DFT results

Compound; Space group; Case; Functional; Remark; Result; measured
potassium tetrafluoroaluminate; I-4m2, tetragonal; Cs replacing K, on 1 of 8 sublattice sites; DFT-PBE; -; substitutional energy -0.01 eV; -
manganese disulfide; P-1, triclinic; -; DFT (LDA); doubtful: it includes the strain energy of another functional's geometry; ΔEf -0.79 eV/atom; MnS2 (hauserite, Pa-3): formation enthalpy -223.8 kJ/mol (298.15 K)
HfN₂W; P-6m2, hexagonal; C replacing N, on 1 of 18 sublattice sites; DFT-PBE; -; "lattice parameter along the a axis 2.969 Å; c lattice constant 5.744 Å; mean distance between the dopant and its 7 nearest neighbours 2.282 Å; relative change in volume per atom 0.112 %"; -
C₅NbTa₂Ti₂; C2/m, monoclinic; neutral C vacancy (next to 1 Nb, 2 Ta and 3 Ti), 30-atom simulation cell; DFT-PBE; -; "mean outward NN displacement Δr around the defect 0.106 Å; maximum atomic displacement in the host lattice 0.116 Å"; -
boron phosphide; P6₃/mmc, hexagonal; ultrathin sheet, layer count 2; DFT-r2SCAN; doubtful: the k-points may have missed a band edge, or a crossing of bands; ionization potential (IP) 5.36 eV; -
ordered Li₂Ge₀.₅Si₀.₅S₃; Cm, monoclinic; -; DFT-PBEsol; doubtful: it includes the strain energy of another functional's geometry; ΔEf -0.99 eV/atom; -
CrN₂Ti(110); P4/mmm, tetragonal; 4.2 Å thick; DFT-PBEsol; -; γ_surf 1.35 J/m^2; -
indium antimonide-I(110); -; 6.9 Å thick; DFT-PBEsol; -; "average nearest-neighbor distance 2.824 Å; slab thickness between the outermost nuclei 5.164 Å; shortest nearest-neighbor distance 2.814 Å"; -
MoNTi(110); I4₁md, tetragonal; 5.9 Å thick; DFT-r2SCAN; -; electronic density of states near the Fermi level (within about 0.2 eV) 0.857 states/eV per atom; -
C₄KY(010); C2/m, monoclinic; 3.9 Å thick; DFT-PBE; -; γ_surf 0.42 J/m^2; -
ordered NaGaSi₁.₅Ge₀.₅O₆; P1, triclinic; -; DFT-PBEsol; -; ΔEf -2.38 eV/atom; -
Al₄In₃LuO₁₂; R3, rhombohedral; -; mBJ; -; me* 0.40 mₑ; -
HfSi₈Ti₂W; Pm, monoclinic; neutral Hf-on-Ti antisite defect (site 2 of 2), 24-atom supercell, elemental reference states; MACE-MPA-0 (machine-learned potential); -; formation enthalpy 0.30 eV; -
tetragonal Ba122(101); I4/mmm, tetragonal; 3.8 Å thick; DFT-PBE; doubtful; electronic density of states near the Fermi level (within about 0.2 eV) 0.978 states/eV per atom; -
AlCu₂Ti(110); P4mm, tetragonal; 4.1 Å thick; DFT-PBE; -; "average nearest-neighbor distance 2.499 Å; slab thickness between the outermost nuclei 2.688 Å; shortest nearest-neighbor distance 2.482 Å"; -
CuGaSSe; I212121; neutral S-on-Se antisite, 32-atom cell; DFT-PBE; -; "mean outward NN displacement Δr around the defect -0.104 Å; maximum atomic displacement in the host lattice 0.156 Å"; -
BeZnO2; I-42d; (110) surface, 6.1 Å film; DFT (LDA); -; E_vac − E_CBM 3.95 eV; -
AuIn₂Sb₃(010); Imm2, orthorhombic; 14.0 Å thick; PET-OMAD-S (machine-learned potential); -; γ_surf 0.35 J/m^2; -
6H-lead iodide; P3m1, trigonal; Te replacing I (site 3 of 6), on 1 of 24 sublattice sites; r2SCAN+rVV10; -; "lattice parameter along the a axis 4.533 Å; c lattice constant 21.23 Å; mean distance between the dopant and its 3 nearest neighbours 3.110 Å; relative change in volume per atom -1.022 %"; -
thorium hexaboride; Pm-3m, cubic; Zr replacing Th, on 1 of 4 sublattice sites; DFT-r2SCAN; -; "lattice parameter along the a axis 4.110 Å; mean distance between the dopant and its 24 nearest neighbours 3.080 Å; relative change in volume per atom 0.087 %"; -
ordered Si₁.₅Ge₀.₅C; C2, monoclinic; -; DFT-PBE; -; calculated bandgap energy 0.00 eV; -
AsB₄N₂P; P1, triclinic; -; r2SCAN+D3(BJ); -; "electronic density of states near the Fermi level (within about 0.4 eV) 0.111 states/eV per atom; ΔE_mix vs. Cm B₂NP and Cm B₂NAs 6.357 meV atom⁻¹"; -
ordered In₀.₅Al₀.₅GaO₃; R3, rhombohedral; -; SCAN; doubtful; hole effective mass mh* harmonically averaged over directions 1.637 mₑ; -
Al3GaN4; Pm-3m; Ti substituting for Ga, 1 in 4; DFT (LDA); doubtful: it includes the strain energy of another functional's geometry; substitutional energy -2.03 eV; -
HgMgS₃Zn(11-20); P3m1, trigonal; 6.0 Å thick; HSE06@PBE; -; E_vac − E_CBM 3.64 eV; -
Se₄SnZr; P2/m, monoclinic; -; r2SCAN+D3(BJ)+SOC; doubtful: it includes the strain energy of another functional's geometry; ΔEf -0.94 eV/atom; -
In2SeS; R3m; sheet, 1 layer; HSE06@PBE; doubtful; ionization potential (IP) 6.79 eV; -
SnO; -; In substituting for Sn in a sheet, 5.56% In; revPBE+D3(BJ); -; electron work function 4.39 eV; -
wurtzite-derived zinc silicon nitride(010); -; 15.8 Å thick; DFT-PBE; -; E_vac − E_CBM 3.55 eV; -
ordered Ba₀.₅Sr₀.₅HfO₃; Imm2, orthorhombic; -; PW91; -; me* 0.61 mₑ; -
silver metagermanate(100); Pmmn, orthorhombic; 6.1 Å thick; PET-OMAD-S (machine-learned potential); -; γ_surf 0.60 J/m^2; -
ordered InSe₀.₇₅S₀.₂₅; Cm, monoclinic; -; r2SCAN+D3(BJ); -; ΔEf -0.68 eV/atom; -